{"formula": "Cd3 O5 Zn2", "sg": "R-3m", "case": "neutral O vacancy (VO) (site 2 of 3), 30-atom host supercell, chemical potentials taken from the elemental phases", "xc": "vdW-DF-cx", "remark": "doubtful: it includes the strain energy of another functional's geometry", "formation energy E_f [eV]": 4.01}
{"formula": "Br3 Cs4 I1", "sg": "Pm-3m", "xc": "DFT-PBEsol", "Debye temperature from elastic wave velocities [K]": 107.5}
{"formula": "Al1 Ba1 Si1", "sg": "P-6m2", "case": "La-for-Ba substitution (LaBa), 1 out of 8", "xc": "DFT-r2SCAN", "a [Å]": 4.295, "c lattice constant [Å]": 5.100, "average distance from the impurity site to the 12 nearest atoms [Å]": 3.483, "atomic volume change ΔΩ/Ω_0 [%]": -2.489}
{"formula": "Nb1 S2 Se2 W1", "sg": "P3m1", "case": "neutral S antisite on the W site (SW), 24-atom host supercell, chemical potentials taken from the elemental phases", "xc": "PBE+D3(BJ)", "formation energy E_f [eV]": 5.21}
{"formula": "8H-ZnS", "sg": "P63mc", "xc": "DFT-PBE", "a [Å]": 3.849, "c lattice constant [Å]": 25.17, "experiment": "a = 3.82, c = 24.96 Å (8H)"}
{"formula": "chalcopyrite CuAlS2", "sg": "I-42d", "case": "(110) face, film thickness 3.8 Å", "xc": "r2SCAN+D3(BJ)", "calculated bandgap [eV]": 2.98, "experiment": "bulk CuAlS2 (I-42d): band gap 3.4 eV"}
{"formula": "Cr1 Li1 S2", "sg": "C2/m", "case": "neutral Cr vacancy (VCr), 32-atom host supercell, chemical potentials taken from the elemental phases", "xc": "DFT-PBEsol", "formation energy E_f [eV]": 3.74}
{"formula": "Bi1 Sb3 Se3 Te3", "sg": "Cm", "case": "As-for-Se substitution (AsSe) (next to 3 Sb), 1 out of 9", "xc": "PBE+D3(BJ)", "substitution energy [eV]": 0.87}